DFT results

Task: estimate the r2SCAN+rVV10 result for the etch step (*O)SiF3 + HF(g) + NH3(g) → *OH + NH3(g) + SiF4(g) (HF breaking the last Si-O back bond, with NH3 as the proton's relay; once the site has reacted with 2 HF) on α-cristobalite SiO2(101) at 4.9 NH2/nm² (1.63 nm² slab model) (remark: the surface is metastable, as it has a lower form).
Answer: zero-point correction to the activation barrier (from an intermediate) -0.14 eV, ZPE correction to ETS (referenced to the separated reactants) 0.13 eV, ΔZPE for co-adsorption of both molecules prior to reaction 0.15 eV and ZPE correction to the reaction energy (separated reactants → separated products) 0.07 eV